wurtzite GaN, pair made of an iron substitutional on gallium and an indium substitutional on gallium, charge 0, spin 5/2, about Cs symmetry, nucleus: N with 2 Ga at 1.93 Å, 1 Fe at 1.95 Å and 1 In at 2.10 Å, 1.95 Å from the atom with the most spin | DD-PBE0 on HSE06 geometries | isotropic hyperfine parameter A_iso of ¹⁴N 5.71 MHz | dipolar hyperfine coupling T of ¹⁴N (A∥ = A_iso + 2T) 0.91 MHz | CQ(¹⁴N) -0.65 MHz | N↑ − N↓ in the atom's Voronoi cell 0.186 electrons
wurtzite AlN (P63mc), pair made of a boron substitutional on aluminum and a lithium substitutional on aluminum, charge -1, spin 1/2, about C1 symmetry, nucleus: N with 1 B at 1.67 Å and 3 Al at 1.93 to 1.94 Å, 2.5 Å from the atom with the most spin | DD-PBE0 on HSE06 geometries | isotropic hyperfine parameter A_iso of ¹⁴N 14.8 MHz | dipolar hyperfine coupling T of ¹⁴N (A∥ = A_iso + 2T) 4.81 MHz | CQ(¹⁴N) 1.55 MHz | N↑ − N↓ in the atom's Voronoi cell 0.088 electrons